Computed values

- RhCoZnSn(110) surface [F-43m], thickness t = 6.4 Å: HISS density of states within about 0.2 eV of the Fermi energy 0.279 states/eV per atom, highest spin moment of any atom 1.920 μB
- MgAs2O6 [P-31m], neutral O vacancy (VO), 27-atom cell, chemical potentials of the pure elements: WC (remark: doubtful: it includes the strain energy of another functional's geometry) E_form 3.4 eV
- FeCo5Ni12 [Cmmm]: r2SCAN+rVV10 density of states within about 0.4 eV of the Fermi energy 0.878 states/eV per atom, spin polarization near the Fermi level -67.96 %, highest spin moment of any atom 3.056 μB
- pyrite-type GeN2 [Pa-3], O substituting for N, 1 in 16: r²SCAN (remark: doubtful) highest spin moment of any atom 0.556 μB
- MgPt6Sn [P4/mmm], neutral Sn vacancy, 32-atom cell: HSE density of states within about 0.4 eV of the Fermi energy 0.579 states/eV per atom
- CuBO2(110) surface [I-42d], thickness t = 15.2 Å: HSE EA 2.8 eV
- AgInHfS4 [Imma], Cd dopant on an In site (CdIn), 1 in every 4 substituted: vdW-DF2 substitution energy 0.7 eV
- Au5Ag4Ge(101) surface [P4/mmm], thickness t = 11.4 Å: HSE density of states within about 0.2 eV of the Fermi energy 0.251 states/eV per atom
- NbIrCo [P63/mmc]: GGA-PBEsol volume per atom 14 Å³/atom
- SnGe11Si4 [P1], neutral Ge vacancy (VGe) (site 7 of 11), 32-atom cell, chemical potentials of the pure elements: HSE (remark: doubtful: it includes the strain energy of another functional's geometry) E_form 3.1 eV
- ScPtGe [Pnma]: r2SCAN+SOC density of states within about 0.4 eV of the Fermi energy 0.369 states/eV per atom
- MgPt3 [Cmmm], Ag substituting for Pt (next to 4 Mg and 8 Pt), 2.78% Ag: r²SCAN density of states within about 0.4 eV of the Fermi energy 0.608 states/eV per atom
- Ca2PtP(010) surface [Amm2], thickness t = 4.3 Å: GGA-PBEsol calculated energy band gap 0.0 eV
- LuTeH(11-20) surface [P-6m2], thickness t = 7.7 Å: r²SCAN IP 5.2 eV
- Co4Ni3 [P63/m], neutral Co vacancy (VCo) (next to 9 Co and 3 Ni), Ni-rich limit, 28-atom supercell: SOGGA (remark: doubtful: it includes the strain energy of another functional's geometry) E_form 2.3 eV
- Ca3Sc2HfAs6 [C2/m]: DFT-LDA calculated energy band gap 0.0 eV